Formula & Space group & System & Method & Remark & Result \\
\hline
bare Pd(111) & - & ordered monolayer of the amine C18H39N (R-NH2 → RNH2*, R = octadecyl), 4.36 molecules per nm², 2 per cell & rev-vdW-DF2 & this kind of calculation missed its lab check; r2SCAN+rVV10's magnetism here may be an artefact & monolayer thickness (from the uncoated surface's top atom to the molecules', not counting H) 19.6 Å \\
O/Mo(110) (2×1), 0.5 ML in threefold hollow sites & - & band of the S-H stretch of SH bonded to three Mo (one mode per cell) at the reacting site after the step H2S → SH* + H* (H2S dissociates at a bond to H), cell covering 1.1 square nanometres & rev-vdW-DF2 & such values missed their lab check in r2SCAN+rVV10; the product may have lower forms & harmonic wavenumber 2380 cm-1 \\
an O vacancy near the interface of HfO2 on GaN(0001) & - & 1.9 Å into the amorphous HfO2 from interface 2, the N face, (000-1), of GaN against HfO2, at a site bonded to 2 Hf & HISS & one site in one model; a metastable level in HSE06; the same calculation in HSE06 missed its lab check & transition level above valence band of GaN (+1/0) 3.84 eV; transition level above valence band of GaN (0/-1) 3.92 eV \\
amorphous In-Ga oxide (In:Ga = 1:5) & - & Ga atom (bonded to 5 O; to 4 O without the defect; 3.64 Å from the defect) at an O vacancy (charge +2; the missing O was bonded to 3 Ga; nearest metals Ga at 1.8 Å, Ga at 1.9 Å, Ga at 3.3 Å, Ga at 3.5 Å and Ga at 3.6 Å) & DFT-r2SCAN & not checked against measurements; a learned potential made the glass; includes a lasting rearrangement of the glass; without the cell's charged background, about 0.2 eV higher per unit of positive charge; with the core hole its sign may differ & initial-state Ga 1s binding-energy shift (relative to its element's mean in the defect-free film) -0.02 eV; initial-state Ga 1s binding-energy shift (relative to the same atom without the defect) -0.01 eV \\
amorphous Ga-Zn mixed oxide with a molar Ga-to-Zn ratio of 2:1 & - & Ga atom (bonded to 4 O; 3.75 Å from the defect) at an O vacancy holding two H (charge 0; as two H on metals; the missing O was bonded to 3 Ga; nearest metals Ga at 1.8 Å, Ga at 2.1 Å, Ga at 2.2 Å, Zn at 3.4 Å and Ga at 3.5 Å) & DFT-r2SCAN & such values missed their lab check; a learned potential made the glass & quadrupole coupling C_Q of ⁷¹Ga 24.8 MHz; field-gradient asymmetry η 0.85 \\
W & Pm-3n & lithium diffusion by exchange with a vacancy, replacing tungsten, with a tungsten-site vacancy as its partner & RPBE on r2SCAN geometries & the same calculation in r2SCAN missed its lab check on differences between solutes & activation energy of diffusion with equilibrium vacancies 5.76 eV; activation energy of diffusion at a fixed vacancy concentration 2.30 eV \\
tetragonal-phase (P4mm) BaTiO3 (001) capacitor with a SrO-ended SrRuO3(001) lower electrode and a SrO-ended SrMoO3(001) upper electrode, shorted & - & 17 cation planes thick, ending in TiO2, cubic perovskite SrRuO3 and cubic perovskite SrMoO3 strained to fit the film, abrupt single-domain model, polarized away from the top interface, reached by spontaneous reversal from the opposite polarity, at the interface that the polarization points toward & r2SCAN+rVV10 & not checked against measurements & areal density of contacts from the film's Ti to the electrode's O 6.4 per nm²; shortest length of contacts from the film's Ti to the electrode's O 1.82 Å; mean length of contacts from the film's Ti to the electrode's O 1.82 Å; areal density of contacts from the film's O to the electrode's Sr 25.4 per nm²; shortest length of contacts from the film's O to the electrode's Sr 2.84 Å; mean length of contacts from the film's O to the electrode's Sr 2.84 Å \\
WF6···GeH3 pre-reaction complex for gas-phase abstraction leading to WF5 + GeH3F & - & doublet state & PBE0-D3(BJ)//ωB97X-D3(BJ) & not checked against measurements; strong spin-orbit coupling is left out & enthalpy at 298 K relative to the separated reactants -1.4 kJ/mol \\
4H-SiC (P63mc) with V on 2.78% of the C sites (1.3×10²¹ cm⁻³) & - & periodic array of neutral dopants, site beside 4 Si (hexagonal), at the undoped r2SCAN lattice, site symmetry m, no spin-orbit coupling & DFT-r2SCAN & not checked against measurements; another form is close in energy, and other methods may prefer it; one dopant per cell can't show mixed charge states & number of free carriers per dopant in the host's bands 0.00 \\
the aqueous equilibrium [Bi(C2H7O7P2)(H2O)7]²⁺ ⇌ [Bi(C2H6O7P2)(H2O)6]⁺ + H2O + H⁺ & - & ligand, in any protonation state: 1-hydroxyethane-1,1-diphosphonate & ωB97M-V/C-PCM//B3LYP-D4 with no outer waters and a literature proton hydration energy & the same calculation in ωB97M-V/SMD missed its lab check & pKa at 25 °C -8.5 \\
aqueous [Zn(NO3)3(H2O)3]⁻ & - & octahedral, singlet, ligand bound by 3 O; ligand, in any protonation state: nitrate & B3LYP-D4/C-PCM with no outer waters & - & O-H bond length of the most positive H 0.971 Å; zero-point energy 321.9 kJ/mol; coordination number of Zn 6 \\
polar orthorhombic (Pca21) Hf0.5Zr0.5O2 with Ti on 12.5% of the cation sites & - & Hf14Zr14Ti4O64 SQS supercell, one configuration, matched to the polar phase's (111) plane at 0% biaxial strain, own lowest-energy orientation & r2SCAN+rVV10 & not checked against measurements & energy relative to the polar Pca21 film 0.0 meV per formula unit \\
aqueous cleavage of the Sn-O bond of Sn(CH3)(OH)2-OSn(OH)2CH3 (a cluster model of a tin-oxo resist) by HF with H3O⁺ & - & 3 more waters included explicitly, 1 mol dm⁻³ etchant with its components already associated, metal first takes up the new ligand & ωB97M-V/SMD//B3LYP-D4 & this method missed its lab check; the change with temperature is unreliable; the metal has fewer neighbors than in many solids, so may react far more easily than its film; the metal may hold too few waters; ωB97M-V's barriers on metals are below measured ones; forms with a further bridge, which can be much lower, were left out & Gibbs energy barrier at 80 °C (largest rise from the reactants or any minimum reached first) 33.8 kJ/mol; log10 of the Eyring rate per bond in s⁻¹ (80 °C, 1 mol/L of preassociated etchant) 7.9 \\
H-covered Ge(001)-2×1 & - & reaction Si2H6(g) + H* → Si2H5* + H2(g) (exchange with a surface group; the molecule's Si atom gives one of its own H atoms to the leaving group, and takes the surface's) at a surface Sn atom next to Ge, 2.56 nm² cell & transition-state theory on r2SCAN+rVV10 & not checked against measurements & log10 of the rate of crossing the barrier in s⁻¹ (from the gas at 1 Torr, per free site, 300 °C) -12.6; log10 of the rate of crossing the barrier in s⁻¹ (from the gas at 1 Torr, per free site, 400 °C) -10.1; log10 of the rate of crossing the barrier in s⁻¹ (from the gas at 1 Torr, per free site, 500 °C) -8.3; log10 of the rate constant of crossing the barrier in s⁻¹ (from the adsorbed state, 300 °C) -4.5; log10 of the rate constant of crossing the barrier in s⁻¹ (from the adsorbed state, 400 °C) -1.8; log10 of the rate constant of crossing the barrier in s⁻¹ (from the adsorbed state, 500 °C) 0.3 \\
CF2 adsorbed on GaAs(110) carrying a single OH on every top-layer Ga and a single H on every top-layer As & - & not dissociated, surface concentration 0.74E14 cm-2 & HSE06-D3//r2SCAN+rVV10 & not checked against measurements; the surface is metastable, as it has a lower form; at best metastable, as a reacted form is lower in r2SCAN+rVV10; a bond of the surface opens & adsorption energy (negative if bound) -1.03 eV \\
aluminum arsenide AlAs & F-43m & recoil event initiated on the arsenic sublattice, 17.2 eV PKA bonded to 4 Al, 144-atom supercell, 0 K, recoil along [0.75 0.4 1], 54° from the direction to a bonded neighbor, impact parameter 1.4 Å relative to the As atom 3.8 Å ahead, single trajectory & r2SCAN molecular dynamics & - & potential energy over the perfect crystal's (at 6.4 fs) 0.76 eV; potential energy over the perfect crystal's (at 8.13 fs) 1.13 eV; potential energy over the perfect crystal's (at 13.45 fs) 2.32 eV; potential energy over the perfect crystal's (at 19.02 fs) 3.30 eV; potential energy over the perfect crystal's (at 26.86 fs) 4.72 eV; potential energy over the perfect crystal's (at 40.01 fs) 8.36 eV \\